Computed values

With scalar-relativistic r2SCAN, we obtain for a neutral Mg atom interacting with a neutral Au atom in vacuum (energetically lowest electronic state obtained) a HOMO energy at 0.25 Å of -2.83 eV, a HOMO energy at 0.3 Å of -3.18 eV, a HOMO energy at 0.35 Å of -3.89 eV, a HOMO energy at 0.4 Å of -4.81 eV, a HOMO energy at 0.45 Å of -5.34 eV and a HOMO energy at 0.5 Å of -5.96 eV.
With r2SCAN with HSE06 band edges, we obtain for P on Zr's site in monoclinic ZrO2 (space group P21/c) (remark: such peaks were too low in GaN; this method missed its lab check on levels) a luminescence peak if a centre of charge -1 captures a hole radiatively of 1.62 eV.
With PBE0-D3(BJ), we obtain for the gas-phase reaction SeH(nPr) → Se + C3H8 (remark: not checked against measurements) a ΔrH(298 K) of 161.0 kJ mol⁻¹ and an entropy of reaction at 298 K and 1 bar of 110 J/(mol K).
With B3LYP-D4/C-PCM, we obtain for the third intermediate in the aqueous oxidation of the Ge-Si bond of Ge(SiH3)(OH)2-SiH3 (a cluster model of SiGe) by H2O2 with F⁻ (3 further explicit waters, etchant at 1 mol/L, its parts already together, multistep oxidation; at this point: with the bond broken and nothing in its place) a length of the Ge–Si bond to the leaving group of 5.424 Å.
With PBE0-D3(BJ)/SMD//B3LYP-D4, we obtain for aqueous Si–N cleavage in a silicon nitride cluster model (ring Si(OH)2NH(SiH2NH), site Si(OH)2-NH, etchant HF) (3 additional explicit water molecules, 1 M etchant, direct pathway without adduct formation) (remark: this method missed its lab check) a G_rel of the reactant complex (RC) at 25 °C, with the infinitely separated reactants set to zero of 2.3 kJ mol⁻¹, a ΔGTS vs. isolated reactants (Si–F formation + Si–N scission, T = 25 °C) of 27.6 kJ mol⁻¹ and a ΔG(separated reactants → product complex) at 25 °C of -105.5 kJ mol⁻¹.
Calculations on a vacant Al site (Va(Al)) in sapphire (aluminum oxide) (charge -1, spin 1, about C1 symmetry, nucleus: O with 3 Al at 1.87 to 1.94 Å, with the most spin, mean of 2 alike) with DD-PBE0 on HSE06 geometries yield a ¹⁷O A_iso of -29.2 MHz, a ¹⁷O anisotropic hfi parameter (A∥ − a)/2 of -63.9 MHz, a nuclear quadrupole coupling constant of ¹⁷O of -13.9 MHz and a Voronoi spin population of the atom of 0.827 electrons.
With r2SCAN on r2SCAN+rVV10 geometries, we obtain for a surface O atom (bonded to Zn and Ga, and to Si of the adsorbate; 0.4 Å below the adsorbate-free surface's top heavy atom) beside reacted SiHCl3 (split into Cl2HSi (on O) and Cl (on Ga)) on amorphous InGaZnO4 with 6.9 OH per nm² (coverage 0.86 per nm²) (remark: one small patch, and a learned potential made the glass; the surface is metastable, as it has a lower form; other products may be lower) a Bader atomic charge q(O) in the electronic ground state of -1.48 e and a final-state Bader charge of O, including the core-hole charge of -0.88 e.
Calculations on the gas-phase reaction ZnH(tBu) → ZnH2 + Me2C=CH2 with transition-state theory on r2SCAN-D4//PBE0-D3(BJ) (remark: not checked against measurements) yield a lg(k∞/s⁻¹) at T = 200 °C of -5.2, a lg(k∞/s⁻¹) at T = 300 °C of -1.9 and a lg(k∞/s⁻¹) at T = 400 °C of 0.4.
With r2SCAN+rVV10, we obtain for lone indium adatom on suspended monolayer 1H-MoTe2 with a molybdenum monovacancy (remark: not checked against measurements; assumes that the spin changes freely; leaving the opening costs more) an activation energy for penetration of the sheet from its lowest-energy site of 1.87 eV.
With optB88-vdW//rev-vdW-DF2, we obtain for Zr7P4 (space group C2/m) (remark: not checked against measurements) a harmonic formation enthalpy at 298 K relative to solid Zr and black P of -1.195 eV per atom.
With transition-state theory on optB88-vdW//r2SCAN+rVV10, we obtain for the reaction MoCp2H2 → MoH(C5H5)2* + H* (MoCp2H2 = bis(cyclopentadienyl)dihydridomolybdenum) on amorphous MoO3 slab with a surface OH density of 4.1 per nm², modeling the native oxide on molybdenum (surface cell area 1.46 nm², p = 10 Pa) (remark: r2SCAN+rVV10 missed its lab check on sticking probabilities; one patch of a glass that a learned potential made; the path was followed in a higher electronic state; the product can fall back, so it assumes a further step that takes 1 s; with estimated vibrations) a log10(net TOF / s⁻¹) at 150 °C, without competing reactions of -10.2, a log10(net TOF / s⁻¹) at 250 °C, without competing reactions of -8.2, a log10(net TOF / s⁻¹) at 350 °C, without competing reactions of -6.9 and a log10(net TOF / s⁻¹) at 450 °C, without competing reactions of -7.3.
With r2SCAN-D4/SMD//B3LYP-D4, we obtain for Ge(SiH3)2F-H + HF2⁻ (aqueous Ge-H cleavage, SiGe cluster model) (3 additional explicit water molecules, 1 M etchant, direct pathway without adduct formation) (remark: this method missed its lab check; ωB97M-V's barriers for Ge and SiGe are far above those from measured etch rates) a Gibbs free energy barrier at 25 °C (largest rise from the reactants or any preceding minimum) of 103.2 kJ mol⁻¹ and a log₁₀(k_TST/s⁻¹) per bond (25 °C, [etchant] = 1 M) of -5.3.
Calculations on an isolated pair of neutral Al and La atoms (lowest electronic state found, classical scattering by the repulsive part of the potential, by centre-of-mass energy) with scalar-relativistic r2SCAN (remark: not checked against measurements) yield a momentum-transfer cross section at 100 eV of 4.49 Å², a momentum-transfer cross section at 300 eV of 2.49 Å², a momentum-transfer cross section at 1000 eV of 1.23 Å² and a momentum-transfer cross section at 3000 eV of 0.582 Å².
With transition-state theory on r2SCAN+rVV10, we obtain for the etch step (*N)ZrF3 + HF(g) → *NH + ZrF4(g) (HF breaking the last Zr-N back bond; once the site has reacted with 2 HF; Zr in place of the reacting Si atom; the site also has a dative bond to *NH2) on (0001)-oriented β-Si3N4 covered by NH2 and NH species at respective areal densities of 6.0 and 6.0 per nm² (1.50 nm² supercell) (remark: this method missed its lab check on barriers; a lower adsorbed state, with the proton already passed, may exist; the products lie above the transition state) a log10 of the rate constant in s⁻¹ for passage from the adsorbed state through the TS at 25 °C of -3.6, a log10 of the rate constant in s⁻¹ for passage from the adsorbed state through the TS at 250 °C of 3.3 and a log10 of the rate constant in s⁻¹ for passage from the adsorbed state through the TS at 600 °C of 7.0.
With HSE06 on r2SCAN geometries, we obtain for an In atom (with a share of the trapped electrons; neighbours O at 2.12, 2.12, 2.17 and 2.21 Å; nearest metal Ga at 2.83 Å; 1.94 Å from the defect) at an O vacancy (charge 0; the missing O was bonded to 1 In, 2 Ga and 1 Zn; nearest metals Ga at 1.5 Å, In at 1.9 Å, Zn at 2.0 Å, Ga at 2.4 Å and In at 3.2 Å) in non-crystalline In–Ga–Zn oxide with [In]:[Ga]:[Zn] = 2:1:3 (remark: such values missed their lab check, which had only other elements; a learned potential made the glass) a ¹¹⁵In C_Q of 198 MHz and an electric field gradient asymmetry parameter of 0.39.
Calculations on a substitutional La impurity at the B site (La(B)) in cubic boron arsenide (space group F-43m) (1 x 10^20 uncharged defects per cm³, lanthanum relaxed away from the ideal site) with r2SCAN + T-matrix and Boltzmann transport (remark: this method missed its lab check; rough, as an atom is too loosely held to be harmonic; its structure depends on the supercell's size) yield a mode-averaged phonon-defect scattering rate at 1.5 THz with only the interatomic force constants (IFCs) perturbed of 270 ns⁻¹, a mode-averaged phonon-defect scattering rate at 2 THz with only the interatomic force constants (IFCs) perturbed of 10 ns⁻¹, a mode-averaged phonon-defect scattering rate at 3 THz with only the interatomic force constants (IFCs) perturbed of 27 ns⁻¹, a mode-averaged phonon-defect scattering rate at 4 THz with only the interatomic force constants (IFCs) perturbed of 120 ns⁻¹, a mode-averaged phonon-defect scattering rate at 6 THz with only the interatomic force constants (IFCs) perturbed of 91 ns⁻¹ and a mode-averaged phonon-defect scattering rate at 8 THz with only the interatomic force constants (IFCs) perturbed of 91 ns⁻¹.
With r2SCAN+rVV10, we obtain for 1H-WSe2 monolayer, free-standing, with one top-side Se point vacancy and one Na atom (as adsorbed, bottom-side approach) a net atomic charge of Na from Bader analysis of 0.90 e, an atomic moment of sodium by Hirshfeld analysis of 0.00 μB, a total magnetisation of 1 μB and a shortest Na–Se distance d_min of 2.85 Å.
With B2GP-PLYP-D3(BJ)//ωB97X-D3(BJ), we obtain for the GeI3 + I⁻ channel of DEA to gaseous GeI4 (remark: not checked against measurements) a thermochemical threshold at 0 K of -0.58 eV.
Calculations on an isolated pair of neutral I and W atoms (lowest electronic state found, relative to the separate atoms) with scalar-relativistic CCSD(T) (remark: not checked against measurements; lacks spin-orbit coupling, which matters here) yield an E_int at R = 1.2 Å of 134.3 eV, an E_int at R = 1.3 Å of 89.90 eV, an E_int at R = 1.4 Å of 60.41 eV, an E_int at R = 1.5 Å of 39.54 eV, an E_int at R = 1.6 Å of 25.52 eV and an E_int at R = 1.8 Å of 9.278 eV.
Calculations on *MoOCl → *MoCl + *O over Mo(110) with RPBE//rev-vdW-DF2 (remark: this method puts whole depositions too far uphill) yield a ΔE_rxn (species adsorbed separately) of -0.09 eV.
Calculations on an N atom (in C6H16N, which has no bond to the surface; bonded to H and 3 C; donating an H bond to O) of reacted NEt3 (turned into C6H16N (with H from the slab, with no bond to the surface)) on amorphous SiO2 with 4.1 OH per nm² (coverage 0.69 per nm²) with r2SCAN on r2SCAN+rVV10 geometries (remark: one small patch, and a learned potential made the glass; the surface is metastable, as it has a lower form; other products may be lower) yield a Bader atomic charge q(N) in the electronic ground state of -1.14 e, a final-state Bader charge of N, including the core-hole charge of -1.17 e and an increase in the adsorbate's Bader electron population with the core hole (an overestimate of the charge transfer) of 0.11.
With harmonic transition-state theory on RPBE//rev-vdW-DF2, we obtain for the conversion of surface-bound Al(CH3)3F and RuOF3 into surface-bound Al(CH3)2F and RuO(CH3)F3 on Ru(0001) (remark: a bond is so stretched that an adsorbate may be little more than its pieces; a pose with a barely broken bond is lower; the barrier may be far too high, as the path may not begin at the reactant's lowest pose; the path may not begin at the reactant's pose; only an estimate, as no saddle converged; a reactant or product has no intact minimum) a log10(kf/s⁻¹) at 200 °C, per site at unit coverages of -7.3, a log10(kf/s⁻¹) at 300 °C, per site at unit coverages of -3.5 and a log10(kf/s⁻¹) at 400 °C, per site at unit coverages of -0.9.
Calculations on the protonolysis reaction ZrF4(g) + HCOOH(g) → Zr(HCOO)F3(g) + HF(g) with ωB97X-D3(BJ) yield a ΔS_rxn at 298 K and 1 bar of -9.3 J/(mol K) and a zero-point energy difference (products minus reactants) of -7.0 kJ mol⁻¹.
Calculations on a C atom (in C2H5S; bonded to 3 H and C) of reacted EtSH (split into C2H5S (on Hf) and H (on O)) on bare monoclinic HfO2(001) (coverage 0.95 per nm²) with r2SCAN+rVV10 (remark: the surface is metastable, as it has a lower form; other products may be lower) yield a bonded C–H distance of 1.09 Å, a d_C-C of 1.52 Å and a vertical distance above the highest heavy atom of the adsorbate-free surface of 3.0 Å.